Computed values

Compound, System, Functional, Remark, Result
am-Al2O3 with a surface OH concentration of 7.2 per nm², "surface O atom (bonded to Cl of the adsorbate; accepting an H bond from O; 0.3 Å below the adsorbate-free surface's top heavy atom) beside reacted ClF3 (split into ClFO (with O from the slab, with no bond to the surface) and 2 × F (on Al)), adsorbate coverage of 0.90 per nm²", HSE06 ΔSCF on r2SCAN+rVV10 geometries, "its lab check passed, but had no case like this; one small patch, and a learned potential made the glass; the surface is metastable, as it has a lower form; other products may be lower; less sure, as electrons probably drifted into a level that the hole pulls down", binding energy Eb of the oxygen 1s level with respect to the vacuum level of the surface without adsorbates (calibrated to one measured line) 538.30 eV; O 1s binding energy shift relative to the substrate peak 2.31 eV
am-SiO2 with a surface OH concentration of 4.1 per nm², "O atom (in a molecule with no bond to the surface; bonded to C and Si; accepting an H bond from O; one of 2 alike) of intact adsorbed Si(nPr)(OMe)3, adsorbate coverage of 0.69 per nm²", HSE06 ΔSCF on r2SCAN+rVV10 geometries, "its lab check passed, but had no case like this; one small patch, and a learned potential made the glass; the surface is metastable, as it has a lower form", binding energy Eb of the oxygen 1s level with respect to the vacuum level of the surface without adsorbates (calibrated to one measured line) 538.08 eV; O 1s binding energy shift relative to the substrate peak -0.09 eV
"O-precovered Ru(0001) (0.25 ML, hcp sites, 2×2)", "O atom (bonded to C, and to 2 Ru of the surface) of intact adsorbed butanal, adsorbate coverage of 0.99 per nm²", r2SCAN ΔSCF on r2SCAN+rVV10 geometries, "its lab check passed, but had no case like this", "O 1s BE (vs. EF, one-point calibration to experiment) 530.52 eV"
"fluorinated rutile SnO2(110), with 4.7 terminal F and 4.7 bridging F per nm²", -, r2SCAN ΔSCF on r2SCAN+rVV10 geometries, "its lab check passed, but had no case like this", "O 1s core ionization energy at an interior site around 7 Å deep (from the vacuum level, calibrated to one experimental peak) 538.65 eV"
OH/4H-SiC(0001) (1 OH on every top-layer Si), "surface O atom (bonded to Si, and to Si of the adsorbate; 0.1 Å above the adsorbate-free surface's top heavy atom) beside the adsorbed product of the step O-H* + SiMe3(NMe2) → O-SiMe3* + HNMe2, adsorbate coverage of 1.02 per nm²", PBEsol ΔSCF on r2SCAN+rVV10 geometries, "its lab check passed, but had no case like this; an idealized termination; the product may have lower forms", binding energy Eb of the oxygen 1s level with respect to the vacuum level of the surface without adsorbates (calibrated to one measured line) 536.18 eV
"hydroxylated monoclinic HfO2(-111) surface (2.3 terminal OH/nm², 2.3 bridging OH/nm²)", "surface O atom (bonded to Hf, and to Si of the adsorbate; accepting an H bond from O; level with the adsorbate-free surface's top heavy atom) beside the adsorbed product of the step O-SiMe2(NMe2)* + H2O → O-SiMe2(OH)* + HNMe2 (earlier: SiMe2(NMe2)2 binds at O-H and loses NMe2 as HNMe2), adsorbate coverage of 0.76 per nm²", PBEsol ΔSCF on r2SCAN+rVV10 geometries, "its lab check passed, but had no case like this; the product may have lower forms", binding energy Eb of the oxygen 1s level with respect to the vacuum level of the surface without adsorbates (calibrated to one measured line) 535.63 eV; O 1s binding energy shift relative to the substrate peak 0.28 eV
amorphous Al2O3 between TiN(001) electrodes, mean line of the regular O atoms 3 to 5.5 Å from the metal in the amorphous Al2O3 in a stack, r2SCAN ΔSCF, "one small model of the interface; the stack has a lower, rebuilt form; the oxide's binding energies are probably too high", "O 1s BE (vs. EF, calibrated to one measured line) 532.75 eV"
TiN(001)/amorphous Ta2O5/TiN(001), O atom (bonded to 1 Ta at 1.85 Å and 1 Ti at 1.93 Å with an angle of 107°; 2.0 Å into the amorphous Ta2O5 from the electrode's outer plane) in a stack, LAK ΔSCF on r2SCAN geometries, atoms' shifts narrowly missed their lab check; one small model of the interface; the oxide's binding energies are probably too high, "O 1s BE (vs. EF, calibrated to one measured line) 530.09 eV"